Computed values

r2SCAN meta-GGA run on TaB2 [I4_1/amd, tetragonal] finished: lattice constant a = 3.191 Å, lattice constant c = 10.73 Å, density = 12.32 g/cm³, mean distance to the nearest neighbour = 1.988 Å, shortest distance between two atoms = 1.783 Å [experiment: TaB2 (hexagonal, P6/mmm): density = 12.54 g/cm³ (theoretical density)]
r2SCAN+rVV10+SOC run on (110) TlCuZrSe3 surface [Cmcm, orthorhombic], thickness t = 7.4 Å (remark: doubtful: it includes the strain energy of another functional's geometry) finished: surface energy = 0.57 J/m2
PET-OMat-S (machine-learned potential) run on (110) TbHg surface [Pm-3m, cubic], thickness t = 10.4 Å finished: surface energy = 0.76 J/m2
DFT-LDA run on NaSnBr3, sheet finished: ionization potential = 6.59 eV